Computed values

[HSE06 ΔSCF on r2SCAN geometries] monoclinic HfO2 in P21/c, Mg on Hf's site next to S on O's site, charge +2, on the O site with 3 Hf at 2.04 to 2.14 Å, atom: S with 2 O at 1.57 to 1.62 Å, 1 Mg at 2.34 Å and 2 Hf at 2.64 to 3.31 Å, part of the defect (remark: such values missed their lab check, which had only other elements): core-level S 2p binding-energy shift (relative to S on O's site at charge 0) = 5.68 eV
[PBEsol ΔSCF on r2SCAN geometries] 2H-MoS2, Nb_Mo-V_S associate, 2H polytype, at the measured lattice, charge -1, atom: S with 2 Mo at 2.37 Å and 1 Nb at 2.41 Å, 2.4 Å from the defect (remark: such values missed their lab check, which had only other elements): core-level S 2p binding-energy shift (relative to the perfect crystal) = -0.70 eV
[HSE06 ΔSCF on r2SCAN geometries] beta-Ga2O3 in C2/m, S on O's site next to interstitial Ga, charge +3, on the Ga site with 4 O at 1.84 to 1.87 Å and the O site with 3 Ga at 1.84 to 1.94 Å, atom: S with 4 Ga at 2.22 to 2.59 Å and 4 O at 2.85 to 2.87 Å, part of the defect (remark: such values missed their lab check, which had only other elements): core-level S 2p binding-energy shift (relative to S on O's site at charge 0) = 1.02 eV
[PBEsol ΔSCF on r2SCAN geometries] zinc-blende ZnS in F-43m, V_S, charge -2, atom: S with 4 Zn at 2.32 to 2.73 Å, 3.6 Å from the defect (remark: such values missed their lab check, which had only other elements): core-level S 2p binding-energy shift (relative to the perfect crystal) = -0.91 eV